Computed values

When a vacancy of O in monoclinic HfO2 [P21/c] (charge +2, on the O site with 3 Hf at 2.04 to 2.14 Å) is calculated with r²SCAN (remark: such values missed their lab check, which had only other elements; the frozen core may make Hf's shifts 10 to 20% too large), the average initial-state Hf 4f core-level shift (CLS, binding-energy scale) from pristine bulk for 2 atoms in the shell 2.3 Å from the defect center, lower in value of the shell's 2 environments is 0.52 eV, the initial-state chemical shift of the hafnium 4f binding energy, referenced to the perfect lattice, for the atom with the higher value of 2 distinct kinds lying 2.3 Å from the centre of the defect is 0.60 eV, the ΔEB(Hf 4f) w.r.t. perfect bulk (initial-state approx., 1 atom, 3.6 Å from defect center) is 0.41 eV and the ΔEB(Hf 4f) w.r.t. perfect bulk (initial-state approx., 1 atom, 4.2 Å from defect center) is 0.59 eV.